Relaxed structures from a DFT study of As on Si's site at the threading edge (a-type) dislocation in SiC (P63mc)

They can include metastable forms and reference structures, such as a clean host or a free molecule. Learned potentials proposed many of the starting structures, and made any amorphous part.

The defect in the perfect supercell (AsC240Si239, charge +1), relaxed in r2SCAN:
480
Lattice="15.3883 -15.992 0 15.3883 15.992 0 0 0 10.0766" pbc="T T T"
Si 13.844 -13.294 0.005
Si 16.933 -13.294 0.006
Si 12.311 -5.329 -0.001
Si 15.388 -5.328 -0.001
Si 18.465 -5.329 -0.001
Si 13.85 -2.665 -0.001
Si 16.927 -2.665 -0.001
Si 20.003 -2.665 -0.001
As 0 0 0.003
Si 3.109 -0.011 0.006
Si 12.312 0 -0.001
Si 15.388 0 -0.001
Si 18.465 0 -0.001
Si 27.668 -0.011 0.006
Si 4.623 2.669 -0.001
Si 10.773 2.665 -0.001
Si 13.85 2.664 -0.001
Si 16.927 2.664 -0.001
Si 20.003 2.665 -0.001
Si 26.154 2.669 -0.001
Si 12.311 5.329 -0.001
Si 15.388 5.329 -0.001
Si 18.466 5.329 -0.001
Si 15.388 10.654 -0.001
Si 13.824 13.305 0.006
Si 16.952 13.305 0.006
C 13.849 -13.325 1.888
C 16.928 -13.325 1.888
C 12.31 -10.66 1.887
C 15.388 -10.659 1.887
C 18.467 -10.66 1.887
C 7.694 -7.996 1.887
C 10.771 -7.996 1.887
C 13.849 -7.995 1.887
C 16.927 -7.995 1.887
C 20.005 -7.995 1.887
C 6.156 -5.331 1.887
C 9.233 -5.331 1.887
C 12.31 -5.33 1.888
C 15.388 -5.33 1.888
C 18.466 -5.33 1.888
C 21.544 -5.331 1.887
C 24.621 -5.331 1.887
C 4.618 -2.666 1.887
C 7.695 -2.665 1.887
C 10.772 -2.665 1.888
C 13.85 -2.666 1.888
C 16.927 -2.665 1.888
C 20.005 -2.665 1.888
C 23.082 -2.665 1.887
C 26.159 -2.666 1.887
C 0 0 1.929
C 3.079 0 1.888
C 6.157 0 1.887
C 9.234 0 1.887
C 12.311 0 1.888
C 15.388 0 1.888
C 18.466 0 1.888
C 21.543 0 1.887
C 24.62 0 1.887
C 27.698 0 1.888
C 4.617 2.666 1.887
C 7.695 2.665 1.887
C 10.772 2.665 1.888
C 13.85 2.665 1.888
C 16.927 2.665 1.888
C 20.005 2.665 1.888
C 23.082 2.665 1.887
C 26.16 2.666 1.887
C 6.156 5.331 1.887
C 9.233 5.33 1.887
C 12.311 5.33 1.888
C 15.388 5.33 1.888
C 18.466 5.33 1.888
C 21.543 5.33 1.887
C 24.621 5.331 1.887
C 7.694 7.996 1.887
C 10.772 7.995 1.887
C 13.85 7.995 1.887
C 16.927 7.995 1.887
C 20.005 7.995 1.887
C 12.311 10.66 1.887
C 15.389 10.66 1.887
C 18.466 10.66 1.887
C 13.849 13.325 1.888
C 16.928 13.325 1.888
Si 15.388 -14.186 2.533
Si 13.847 -11.539 2.52
Si 16.93 -11.539 2.52
Si 9.232 -8.883 2.519
Si 12.31 -8.88 2.519
Si 15.388 -8.878 2.519
Si 18.467 -8.88 2.519
Si 21.544 -8.883 2.519
Si 7.696 -6.22 2.519
Si 10.772 -6.218 2.519
Si 13.849 -6.216 2.519
Si 16.927 -6.216 2.519
Si 20.004 -6.218 2.519
Si 23.081 -6.22 2.519
Si 6.16 -3.556 2.518
Si 9.235 -3.554 2.519
Si 12.311 -3.553 2.519
Si 15.388 -3.553 2.519
Si 18.465 -3.553 2.519
Si 21.541 -3.554 2.519
Si 24.616 -3.556 2.519
Si 1.564 -0.903 2.533
Si 4.627 -0.892 2.52
Si 7.699 -0.889 2.518
Si 10.774 -0.889 2.519
Si 13.85 -0.889 2.519
Si 16.927 -0.889 2.519
Si 20.003 -0.889 2.519
Si 23.078 -0.889 2.519
Si 26.15 -0.892 2.52
Si 29.213 -0.903 2.533
Si 3.085 1.781 2.52
Si 6.16 1.778 2.519
Si 9.235 1.777 2.519
Si 12.312 1.776 2.519
Si 15.388 1.776 2.519
Si 18.465 1.776 2.519
Si 21.541 1.777 2.519
Si 24.617 1.778 2.519
Si 27.692 1.781 2.52
Si 4.62 4.446 2.519
Si 7.696 4.443 2.519
Si 10.773 4.441 2.519
Si 13.85 4.441 2.519
Si 16.927 4.441 2.519
Si 20.004 4.441 2.519
Si 23.081 4.443 2.519
Si 26.157 4.446 2.518
Si 9.233 7.107 2.519
Si 12.31 7.105 2.519
Si 15.388 7.105 2.519
Si 18.466 7.105 2.519
Si 21.544 7.106 2.519
Si 10.769 9.77 2.519
Si 13.848 9.768 2.519
Si 16.929 9.768 2.519
Si 20.008 9.769 2.518
Si 12.303 12.431 2.52
Si 15.389 12.43 2.52
Si 18.474 12.431 2.52
C 15.388 -14.214 4.417
C 13.849 -11.548 4.413
C 16.927 -11.548 4.413
C 9.233 -8.884 4.413
C 12.31 -8.883 4.413
C 15.388 -8.883 4.413
C 18.466 -8.883 4.413
C 21.544 -8.884 4.413
C 7.694 -6.219 4.413
C 10.772 -6.219 4.413
C 13.85 -6.219 4.413
C 16.927 -6.219 4.413
C 20.005 -6.219 4.413
C 23.082 -6.219 4.413
C 6.156 -3.554 4.413
C 9.234 -3.554 4.413
C 12.311 -3.554 4.413
C 15.388 -3.554 4.414
C 18.466 -3.554 4.413
C 21.543 -3.554 4.413
C 24.621 -3.554 4.413
C 1.539 -0.889 4.417
C 4.618 -0.889 4.413
C 7.695 -0.889 4.413
C 10.772 -0.889 4.413
C 13.85 -0.889 4.414
C 16.927 -0.889 4.414
C 20.005 -0.889 4.413
C 23.082 -0.889 4.413
C 26.158 -0.889 4.413
C 29.237 -0.889 4.417
C 3.079 1.777 4.413
C 6.156 1.777 4.413
C 9.234 1.777 4.413
C 12.311 1.776 4.413
C 15.388 1.776 4.414
C 18.466 1.776 4.413
C 21.543 1.777 4.413
C 24.62 1.777 4.413
C 27.698 1.778 4.412
C 4.617 4.443 4.413
C 7.695 4.442 4.413
C 10.772 4.442 4.413
C 13.85 4.442 4.413
C 16.927 4.442 4.413
C 20.005 4.442 4.413
C 23.082 4.442 4.413
C 26.16 4.443 4.413
C 9.233 7.107 4.413
C 12.311 7.107 4.413
C 15.388 7.107 4.413
C 18.466 7.107 4.413
C 21.544 7.107 4.413
C 10.771 9.772 4.413
C 13.849 9.772 4.413
C 16.928 9.772 4.413
C 20.005 9.772 4.413
C 12.309 12.437 4.413
C 15.388 12.437 4.412
C 18.467 12.437 4.413
Si 13.844 -13.32 5.034
Si 16.933 -13.32 5.034
Si 12.307 -10.657 5.036
Si 15.388 -10.656 5.036
Si 18.469 -10.657 5.036
Si 7.694 -7.996 5.037
Si 10.771 -7.994 5.037
Si 13.849 -7.993 5.037
Si 16.928 -7.993 5.037
Si 20.006 -7.994 5.037
Si 6.157 -5.332 5.037
Si 9.234 -5.331 5.037
Si 12.311 -5.329 5.037
Si 15.388 -5.329 5.037
Si 18.466 -5.329 5.037
Si 21.543 -5.331 5.037
Si 24.62 -5.332 5.037
Si 4.621 -2.668 5.036
Si 7.697 -2.666 5.037
Si 10.773 -2.665 5.037
Si 13.85 -2.665 5.037
Si 16.927 -2.665 5.037
Si 20.004 -2.665 5.037
Si 23.08 -2.666 5.037
Si 26.156 -2.668 5.037
Si 0 0 5.034
Si 3.086 0.001 5.034
Si 6.161 0.001 5.036
Si 9.236 0 5.037
Si 12.312 0 5.037
Si 15.388 0 5.037
Si 18.465 0 5.037
Si 21.541 0 5.037
Si 24.616 0.001 5.036
Si 27.69 0.002 5.034
Si 4.622 2.668 5.036
Si 7.698 2.666 5.037
Si 10.774 2.665 5.037
Si 13.85 2.664 5.037
Si 16.927 2.664 5.037
Si 20.003 2.665 5.037
Si 23.079 2.666 5.037
Si 26.154 2.669 5.036
Si 6.158 5.332 5.037
Si 9.235 5.33 5.037
Si 12.311 5.329 5.037
Si 15.388 5.328 5.037
Si 18.465 5.329 5.037
Si 21.542 5.33 5.037
Si 24.618 5.332 5.037
Si 7.695 7.996 5.037
Si 10.772 7.994 5.037
Si 13.849 7.992 5.037
Si 16.927 7.992 5.037
Si 20.005 7.994 5.037
Si 12.309 10.656 5.036
Si 15.388 10.655 5.036
Si 18.468 10.656 5.036
Si 13.847 13.319 5.034
Si 16.93 13.319 5.034
C 13.848 -13.323 6.923
C 16.928 -13.323 6.923
C 12.31 -10.66 6.925
C 15.388 -10.66 6.925
C 18.466 -10.66 6.925
C 7.694 -7.996 6.926
C 10.772 -7.995 6.926
C 13.849 -7.995 6.926
C 16.927 -7.995 6.926
C 20.005 -7.995 6.926
C 6.156 -5.331 6.925
C 9.233 -5.331 6.926
C 12.311 -5.331 6.926
C 15.388 -5.331 6.926
C 18.466 -5.331 6.926
C 21.544 -5.331 6.926
C 24.621 -5.331 6.925
C 4.617 -2.666 6.925
C 7.695 -2.666 6.925
C 10.772 -2.666 6.926
C 13.85 -2.665 6.926
C 16.927 -2.665 6.926
C 20.005 -2.665 6.926
C 23.082 -2.666 6.926
C 26.16 -2.666 6.925
C 0 0 6.931
C 3.081 -0.001 6.923
C 6.157 0 6.925
C 9.234 0 6.926
C 12.311 0 6.926
C 15.388 0 6.926
C 18.466 0 6.926
C 21.543 0 6.926
C 24.62 0 6.925
C 27.696 -0.001 6.924
C 4.617 2.666 6.925
C 7.695 2.665 6.926
C 10.772 2.665 6.926
C 13.85 2.665 6.926
C 16.927 2.665 6.926
C 20.005 2.665 6.926
C 23.082 2.665 6.926
C 26.159 2.666 6.925
C 6.156 5.331 6.925
C 9.233 5.331 6.926
C 12.311 5.33 6.926
C 15.388 5.33 6.926
C 18.466 5.33 6.926
C 21.544 5.331 6.926
C 24.621 5.331 6.925
C 7.694 7.996 6.926
C 10.772 7.995 6.926
C 13.85 7.995 6.926
C 16.927 7.995 6.926
C 20.005 7.995 6.926
C 12.31 10.66 6.925
C 15.388 10.66 6.925
C 18.467 10.66 6.925
C 13.847 13.324 6.924
C 16.929 13.324 6.924
Si 1.549 0.894 7.526
Si 29.228 0.894 7.527
Si 15.388 14.204 7.527
Si 12.305 -12.433 7.553
Si 15.388 -12.432 7.552
Si 18.472 -12.433 7.553
Si 10.769 -9.77 7.556
Si 13.848 -9.769 7.556
Si 16.929 -9.769 7.556
Si 20.008 -9.77 7.556
Si 9.232 -7.107 7.557
Si 12.31 -7.106 7.557
Si 15.388 -7.105 7.557
Si 18.467 -7.106 7.557
Si 21.544 -7.107 7.557
Si 4.619 -4.445 7.556
Si 7.696 -4.443 7.557
Si 10.773 -4.442 7.557
Si 13.85 -4.441 7.557
Si 16.927 -4.441 7.557
Si 20.004 -4.442 7.557
Si 23.081 -4.443 7.557
Si 26.158 -4.445 7.556
Si 3.083 -1.78 7.552
Si 6.159 -1.778 7.556
Si 9.235 -1.777 7.557
Si 12.312 -1.777 7.557
Si 15.388 -1.777 7.557
Si 18.465 -1.777 7.557
Si 21.541 -1.777 7.557
Si 24.617 -1.778 7.556
Si 27.694 -1.78 7.553
Si 4.624 0.891 7.553
Si 7.698 0.889 7.556
Si 10.774 0.888 7.557
Si 13.85 0.888 7.557
Si 16.927 0.888 7.558
Si 20.003 0.888 7.557
Si 23.078 0.889 7.556
Si 26.152 0.891 7.553
Si 6.16 3.556 7.556
Si 9.235 3.554 7.557
Si 12.312 3.553 7.557
Si 15.388 3.552 7.557
Si 18.465 3.553 7.557
Si 21.541 3.554 7.557
Si 24.617 3.556 7.556
Si 7.696 6.22 7.557
Si 10.773 6.218 7.557
Si 13.85 6.216 7.557
Si 16.927 6.216 7.557
Si 20.004 6.218 7.557
Si 23.081 6.22 7.557
Si 9.233 8.883 7.557
Si 12.31 8.88 7.556
Si 15.388 8.879 7.556
Si 18.467 8.88 7.556
Si 21.544 8.883 7.557
Si 13.848 11.542 7.553
Si 16.929 11.542 7.553
C 12.308 -12.437 9.449
C 18.469 -12.437 9.449
C 1.57 0.906 9.439
C 4.619 0.891 9.449
C 26.158 0.891 9.449
C 29.208 0.906 9.439
C 13.85 11.547 9.449
C 16.927 11.547 9.449
C 15.388 14.18 9.44
C 15.388 -12.436 9.45
C 10.771 -9.772 9.451
C 13.849 -9.772 9.451
C 16.928 -9.772 9.451
C 20.006 -9.772 9.451
C 9.233 -7.107 9.451
C 12.31 -7.107 9.451
C 15.388 -7.107 9.451
C 18.466 -7.107 9.451
C 21.544 -7.107 9.451
C 4.617 -4.443 9.451
C 7.694 -4.442 9.451
C 10.772 -4.442 9.451
C 13.85 -4.442 9.452
C 16.927 -4.442 9.452
C 20.005 -4.442 9.451
C 23.082 -4.442 9.451
C 26.16 -4.443 9.451
C 3.079 -1.778 9.45
C 6.156 -1.777 9.451
C 9.233 -1.777 9.451
C 12.311 -1.777 9.452
C 15.388 -1.777 9.452
C 18.466 -1.777 9.452
C 21.543 -1.777 9.451
C 24.62 -1.777 9.451
C 27.698 -1.778 9.45
C 7.695 0.889 9.451
C 10.772 0.888 9.452
C 13.85 0.888 9.452
C 16.927 0.888 9.452
C 20.004 0.888 9.452
C 23.081 0.889 9.451
C 6.156 3.554 9.451
C 9.234 3.554 9.451
C 12.311 3.553 9.452
C 15.388 3.553 9.452
C 18.466 3.553 9.452
C 21.543 3.554 9.451
C 24.62 3.554 9.451
C 7.695 6.219 9.451
C 10.772 6.218 9.451
C 13.85 6.218 9.451
C 16.927 6.218 9.451
C 20.005 6.218 9.451
C 23.082 6.219 9.451
C 9.233 8.884 9.451
C 12.311 8.883 9.451
C 15.388 8.883 9.451
C 18.466 8.883 9.451
C 21.544 8.884 9.451
Si 12.308 -10.653 10.075
Si 18.469 -10.653 10.075
Si 15.388 -10.65 10.075
Si 7.695 -7.996 10.075
Si 10.771 -7.993 10.075
Si 13.849 -7.991 10.075
Si 16.928 -7.991 10.075
Si 20.005 -7.993 10.075
Si 6.159 -5.333 10.075
Si 9.235 -5.331 10.075
Si 21.542 -5.331 10.075
Si 24.618 -5.333 10.075
Si 4.626 -2.671 10.075
Si 7.698 -2.667 10.075
Si 10.774 -2.665 10.075
Si 23.078 -2.667 10.075
Si 26.15 -2.671 10.075
Si 6.164 -0.001 10.075
Si 9.236 -0.001 10.075
Si 21.54 -0.001 10.075
Si 24.613 -0.001 10.075
Si 7.697 2.666 10.075
Si 23.079 2.666 10.075
Si 6.158 5.333 10.075
Si 9.234 5.33 10.075
Si 21.543 5.33 10.075
Si 24.619 5.333 10.075
Si 7.694 7.996 10.075
Si 10.771 7.994 10.075
Si 13.849 7.992 10.075
Si 16.928 7.992 10.075
Si 20.006 7.993 10.075
Si 12.306 10.655 10.075
Si 18.471 10.655 10.075

The defect in the perfect supercell (AsC240Si239, charge +1), relaxed in r2SCAN:
480
Lattice="15.3883 -15.992 0 15.3883 15.992 0 0 0 10.0766" pbc="T T T"
Si 13.842 -13.322 0.002
Si 16.927 -13.297 0.011
Si 12.308 -10.658 -0.001
Si 15.386 -10.651 0
Si 18.468 -10.651 0
Si 15.388 -5.328 -0.001
Si 18.466 -5.328 -0.001
Si 4.624 -2.672 -0.001
Si 13.85 -2.664 -0.001
Si 16.927 -2.664 -0.001
Si 20.004 -2.664 -0.001
Si 3.103 -0.015 0.011
Si 6.165 -0.003 0
Si 12.313 0 -0.001
Si 15.389 0 -0.001
Si 18.465 0 -0.001
Si 21.541 0 -0.001
Si 27.689 -0.003 0
Si 30.751 -0.014 0.011
Si 4.624 2.67 0.002
Si 7.699 2.666 -0.001
Si 10.774 2.665 -0.001
Si 13.851 2.665 -0.001
Si 16.927 2.665 -0.001
Si 20.004 2.665 -0.001
Si 23.08 2.665 -0.001
Si 26.155 2.666 -0.001
Si 6.158 5.334 -0.001
Si 12.311 5.33 -0.001
Si 15.388 5.329 -0.001
Si 18.466 5.329 -0.001
Si 21.543 5.33 -0.001
Si 13.842 13.319 -0.001
Si 16.927 13.318 0.002
C 13.848 -13.326 1.888
C 16.927 -13.326 1.89
C 12.31 -10.661 1.887
C 15.387 -10.66 1.887
C 18.467 -10.66 1.887
C 7.694 -7.996 1.887
C 10.772 -7.996 1.887
C 13.849 -7.995 1.887
C 16.927 -7.995 1.887
C 20.005 -7.995 1.887
C 6.156 -5.332 1.887
C 9.233 -5.331 1.887
C 12.311 -5.33 1.887
C 15.388 -5.33 1.888
C 18.466 -5.33 1.888
C 21.544 -5.33 1.887
C 24.621 -5.331 1.887
C 4.617 -2.667 1.887
C 7.695 -2.666 1.887
C 10.772 -2.665 1.887
C 13.85 -2.665 1.888
C 16.927 -2.665 1.888
C 20.005 -2.665 1.888
C 23.082 -2.665 1.887
C 26.159 -2.666 1.887
C -0.001 0 1.889
C 3.078 0 1.889
C 6.157 0 1.887
C 9.234 0 1.887
C 12.311 0 1.888
C 15.388 0 1.888
C 18.466 0 1.888
C 21.543 0 1.888
C 24.62 0 1.887
C 27.698 0 1.887
C 4.618 2.666 1.888
C 7.695 2.666 1.887
C 10.772 2.665 1.887
C 13.85 2.665 1.888
C 16.927 2.665 1.888
C 20.005 2.665 1.888
C 23.082 2.665 1.887
C 26.159 2.666 1.887
C 6.156 5.331 1.887
C 9.233 5.331 1.887
C 12.311 5.33 1.888
C 15.388 5.33 1.888
C 18.466 5.33 1.888
C 21.543 5.33 1.888
C 24.621 5.331 1.887
C 7.694 7.996 1.887
C 10.772 7.996 1.887
C 13.85 7.995 1.887
C 16.927 7.995 1.887
C 20.005 7.995 1.887
C 12.31 10.66 1.887
C 15.388 10.66 1.887
C 18.466 10.66 1.887
C 13.849 13.325 1.887
C 16.927 13.325 1.887
Si 15.383 -14.212 2.513
Si 13.846 -11.545 2.518
Si 16.927 -11.539 2.515
Si 9.232 -8.884 2.518
Si 12.309 -8.882 2.518
Si 15.387 -8.878 2.518
Si 18.467 -8.879 2.518
Si 21.545 -8.882 2.518
Si 7.696 -6.221 2.518
Si 10.773 -6.219 2.518
Si 13.849 -6.216 2.518
Si 16.927 -6.216 2.519
Si 20.005 -6.216 2.519
Si 23.082 -6.219 2.518
Si 6.16 -3.558 2.518
Si 9.236 -3.555 2.518
Si 12.312 -3.553 2.519
Si 15.389 -3.552 2.519
Si 18.465 -3.552 2.519
Si 21.542 -3.553 2.519
Si 24.618 -3.555 2.518
Si 1.539 -0.895 2.513
Si 4.625 -0.893 2.515
Si 7.7 -0.89 2.518
Si 10.775 -0.889 2.518
Si 13.851 -0.888 2.519
Si 16.927 -0.888 2.519
Si 20.003 -0.888 2.519
Si 23.08 -0.889 2.519
Si 26.155 -0.89 2.518
Si 29.229 -0.893 2.515
Si 3.083 1.78 2.513
Si 6.161 1.778 2.518
Si 9.236 1.777 2.518
Si 12.312 1.777 2.519
Si 15.389 1.777 2.519
Si 18.465 1.777 2.519
Si 21.542 1.777 2.519
Si 24.618 1.777 2.518
Si 27.693 1.778 2.518
Si 4.62 4.447 2.518
Si 7.697 4.444 2.518
Si 10.773 4.442 2.519
Si 13.85 4.441 2.519
Si 16.927 4.441 2.519
Si 20.004 4.441 2.519
Si 23.081 4.442 2.519
Si 26.157 4.444 2.518
Si 9.233 7.108 2.518
Si 12.31 7.106 2.519
Si 15.388 7.105 2.519
Si 18.466 7.105 2.519
Si 21.544 7.106 2.519
Si 10.77 9.771 2.518
Si 13.848 9.77 2.518
Si 16.927 9.769 2.518
Si 20.006 9.77 2.518
Si 12.306 12.435 2.518
Si 15.386 12.433 2.517
Si 18.468 12.433 2.517
C 15.387 -14.215 4.411
C 13.849 -11.549 4.413
C 16.927 -11.545 4.412
C 9.233 -8.884 4.413
C 12.311 -8.884 4.413
C 15.388 -8.883 4.413
C 18.466 -8.883 4.413
C 21.544 -8.884 4.413
C 7.695 -6.22 4.413
C 10.772 -6.219 4.413
C 13.85 -6.218 4.413
C 16.927 -6.218 4.413
C 20.005 -6.218 4.413
C 23.082 -6.219 4.413
C 6.156 -3.555 4.412
C 9.234 -3.554 4.413
C 12.311 -3.554 4.413
C 15.388 -3.554 4.413
C 18.466 -3.554 4.413
C 21.543 -3.554 4.413
C 24.621 -3.554 4.413
C 1.539 -0.89 4.41
C 4.62 -0.891 4.412
C 7.695 -0.889 4.412
C 10.773 -0.889 4.413
C 13.85 -0.889 4.413
C 16.927 -0.888 4.413
C 20.005 -0.888 4.413
C 23.082 -0.889 4.413
C 26.159 -0.889 4.412
C 29.234 -0.891 4.412
C 3.079 1.778 4.411
C 6.156 1.777 4.413
C 9.234 1.777 4.413
C 12.311 1.777 4.413
C 15.388 1.777 4.413
C 18.466 1.777 4.413
C 21.543 1.777 4.413
C 24.621 1.777 4.413
C 27.698 1.777 4.413
C 4.617 4.443 4.413
C 7.694 4.442 4.413
C 10.772 4.442 4.413
C 13.85 4.442 4.413
C 16.927 4.442 4.413
C 20.005 4.442 4.413
C 23.082 4.442 4.413
C 26.16 4.442 4.413
C 9.233 7.107 4.413
C 12.31 7.107 4.413
C 15.388 7.107 4.413
C 18.466 7.107 4.413
C 21.544 7.107 4.413
C 10.771 9.772 4.413
C 13.849 9.772 4.413
C 16.927 9.772 4.413
C 20.005 9.772 4.413
C 12.31 12.437 4.412
C 15.388 12.438 4.412
C 18.466 12.438 4.413
Si 13.842 -13.322 5.033
Si 16.927 -13.319 5.003
Si 12.306 -10.658 5.036
Si 15.384 -10.655 5.034
Si 18.47 -10.655 5.034
Si 7.694 -7.997 5.037
Si 10.77 -7.995 5.037
Si 13.848 -7.993 5.036
Si 16.927 -7.992 5.037
Si 20.007 -7.993 5.036
Si 6.157 -5.334 5.036
Si 9.234 -5.331 5.037
Si 12.31 -5.33 5.037
Si 15.388 -5.329 5.037
Si 18.466 -5.329 5.037
Si 21.544 -5.33 5.037
Si 24.621 -5.331 5.037
Si 4.62 -2.672 5.033
Si 7.697 -2.667 5.036
Si 10.774 -2.665 5.037
Si 13.85 -2.665 5.037
Si 16.927 -2.664 5.037
Si 20.004 -2.665 5.037
Si 23.081 -2.665 5.037
Si 26.157 -2.667 5.036
Si 3.084 -0.004 5.003
Si 6.163 0 5.034
Si 9.237 0 5.036
Si 12.313 0 5.037
Si 15.389 0 5.037
Si 18.465 0 5.037
Si 21.542 0 5.037
Si 24.617 0 5.036
Si 27.691 0.001 5.034
Si 30.769 -0.004 5.003
Si 4.624 2.67 5.033
Si 7.699 2.667 5.036
Si 10.775 2.666 5.037
Si 13.851 2.665 5.037
Si 16.927 2.665 5.037
Si 20.004 2.665 5.037
Si 23.08 2.666 5.037
Si 26.155 2.667 5.036
Si 6.159 5.334 5.036
Si 9.236 5.331 5.037
Si 12.312 5.33 5.037
Si 15.389 5.329 5.037
Si 18.466 5.329 5.037
Si 21.542 5.33 5.037
Si 24.619 5.332 5.037
Si 7.696 7.997 5.037
Si 10.772 7.995 5.037
Si 13.85 7.993 5.037
Si 16.927 7.993 5.037
Si 20.005 7.993 5.037
Si 12.309 10.658 5.036
Si 15.388 10.656 5.036
Si 18.467 10.656 5.036
Si 13.846 13.32 5.033
Si 16.927 13.318 5.033
C 13.848 -13.326 6.925
C 16.927 -13.288 6.909
C 12.31 -10.66 6.925
C 15.389 -10.657 6.923
C 18.465 -10.657 6.923
C 7.694 -7.996 6.926
C 10.772 -7.996 6.926
C 13.849 -7.994 6.925
C 16.927 -7.995 6.925
C 20.005 -7.994 6.925
C 6.156 -5.332 6.925
C 9.233 -5.331 6.926
C 12.311 -5.33 6.926
C 15.388 -5.33 6.926
C 18.466 -5.33 6.926
C 21.543 -5.33 6.926
C 24.621 -5.331 6.925
C 4.62 -2.667 6.923
C 7.695 -2.666 6.925
C 10.772 -2.666 6.926
C 13.85 -2.665 6.926
C 16.927 -2.665 6.926
C 20.005 -2.665 6.926
C 23.082 -2.665 6.926
C 26.159 -2.666 6.925
C 3.111 -0.02 6.909
C 6.159 -0.003 6.923
C 9.234 -0.001 6.925
C 12.311 0 6.926
C 15.388 0 6.926
C 18.466 0 6.926
C 21.543 0 6.926
C 24.62 -0.001 6.925
C 27.695 -0.003 6.923
C 30.743 -0.019 6.909
C 4.618 2.666 6.925
C 7.695 2.665 6.925
C 10.772 2.665 6.926
C 13.85 2.665 6.926
C 16.927 2.665 6.926
C 20.005 2.665 6.926
C 23.082 2.665 6.926
C 26.159 2.665 6.925
C 6.156 5.332 6.925
C 9.233 5.331 6.926
C 12.311 5.33 6.926
C 15.388 5.33 6.926
C 18.466 5.33 6.926
C 21.544 5.33 6.926
C 24.621 5.331 6.926
C 7.694 7.996 6.925
C 10.771 7.996 6.926
C 13.849 7.995 6.926
C 16.927 7.995 6.926
C 20.005 7.995 6.926
C 12.309 10.66 6.925
C 15.388 10.66 6.925
C 18.467 10.66 6.925
C 13.846 13.325 6.923
C 16.927 13.325 6.925
Si 12.301 -12.433 7.558
Si 15.364 -12.416 7.563
Si 18.49 -12.416 7.563
Si 10.768 -9.771 7.557
Si 13.844 -9.766 7.557
Si 16.927 -9.765 7.558
Si 20.01 -9.766 7.557
Si 9.232 -7.108 7.557
Si 12.309 -7.105 7.557
Si 15.388 -7.104 7.557
Si 18.467 -7.104 7.557
Si 21.545 -7.105 7.557
Si 4.62 -4.45 7.557
Si 7.696 -4.444 7.557
Si 10.773 -4.442 7.557
Si 13.85 -4.441 7.557
Si 16.927 -4.44 7.557
Si 20.005 -4.441 7.557
Si 23.082 -4.442 7.557
Si 26.158 -4.444 7.557
Si 3.084 -1.809 7.563
Si 6.162 -1.781 7.558
Si 9.236 -1.778 7.557
Si 12.312 -1.777 7.557
Si 15.389 -1.776 7.557
Si 18.466 -1.776 7.557
Si 21.542 -1.777 7.557
Si 24.618 -1.778 7.557
Si 27.692 -1.781 7.558
As 1.539 0.888 7.553
Si 4.648 0.898 7.563
Si 7.703 0.889 7.557
Si 10.775 0.889 7.557
Si 13.851 0.888 7.557
Si 16.927 0.888 7.557
Si 20.003 0.888 7.557
Si 23.079 0.889 7.557
Si 26.151 0.889 7.557
Si 29.206 0.898 7.563
Si 6.165 3.559 7.558
Si 9.237 3.555 7.557
Si 12.312 3.554 7.557
Si 15.389 3.553 7.557
Si 18.465 3.553 7.557
Si 21.542 3.554 7.557
Si 24.617 3.555 7.557
Si 7.697 6.221 7.557
Si 10.773 6.219 7.557
Si 13.85 6.217 7.557
Si 16.927 6.217 7.557
Si 20.004 6.217 7.557
Si 23.081 6.219 7.557
Si 9.234 8.884 7.557
Si 12.31 8.882 7.557
Si 15.388 8.88 7.557
Si 18.466 8.88 7.557
Si 21.544 8.882 7.557
Si 13.846 11.542 7.557
Si 16.927 11.539 7.557
Si 15.381 14.183 7.563
C 12.31 -12.438 9.451
C 15.386 -12.437 9.452
C 18.468 -12.437 9.451
C 10.771 -9.773 9.451
C 13.848 -9.772 9.451
C 16.927 -9.771 9.451
C 20.006 -9.772 9.451
C 9.233 -7.108 9.451
C 12.31 -7.107 9.451
C 15.388 -7.107 9.451
C 18.466 -7.107 9.451
C 21.544 -7.107 9.451
C 4.617 -4.444 9.451
C 7.695 -4.443 9.451
C 10.772 -4.442 9.451
C 13.849 -4.442 9.451
C 16.927 -4.442 9.452
C 20.005 -4.442 9.451
C 23.082 -4.442 9.451
C 26.16 -4.443 9.451
C 3.078 -1.779 9.451
C 6.156 -1.777 9.451
C 9.234 -1.777 9.451
C 12.311 -1.777 9.451
C 15.388 -1.777 9.452
C 18.466 -1.777 9.452
C 21.543 -1.777 9.451
C 24.62 -1.777 9.451
C 27.698 -1.778 9.451
C 1.539 0.889 9.49
C 4.618 0.889 9.451
C 7.696 0.889 9.451
C 10.773 0.889 9.451
C 13.85 0.888 9.452
C 16.927 0.888 9.452
C 20.004 0.889 9.452
C 23.082 0.888 9.451
C 26.159 0.889 9.451
C 29.236 0.889 9.451
C 6.156 3.554 9.451
C 9.234 3.554 9.451
C 12.311 3.554 9.452
C 15.388 3.554 9.452
C 18.466 3.553 9.452
C 21.543 3.554 9.452
C 24.621 3.554 9.451
C 7.695 6.219 9.451
C 10.772 6.219 9.451
C 13.85 6.219 9.451
C 16.927 6.219 9.452
C 20.005 6.219 9.451
C 23.082 6.219 9.451
C 9.233 8.884 9.451
C 12.311 8.884 9.451
C 15.388 8.884 9.451
C 18.466 8.884 9.451
C 21.544 8.884 9.451
C 13.849 11.548 9.451
C 16.927 11.549 9.451
C 15.388 14.213 9.451
Si 7.695 -7.997 10.075
Si 10.771 -7.995 10.075
Si 13.849 -7.992 10.075
Si 16.927 -7.99 10.075
Si 20.006 -7.991 10.075
Si 6.158 -5.334 10.075
Si 9.235 -5.332 10.075
Si 12.311 -5.329 10.075
Si 21.543 -5.329 10.075
Si 24.619 -5.332 10.075
Si 7.699 -2.668 10.075
Si 10.774 -2.666 10.075
Si 23.08 -2.666 10.075
Si 26.155 -2.668 10.075
Si 9.238 -0.001 10.075
Si 24.616 -0.001 10.075
Si 9.235 5.331 10.075
Si 24.619 5.331 10.075
Si 7.695 7.997 10.075
Si 10.771 7.995 10.075
Si 13.849 7.994 10.075
Si 16.927 7.993 10.075
Si 20.005 7.994 10.075
Si 12.308 10.658 10.075
Si 15.387 10.656 10.075
Si 18.467 10.656 10.075
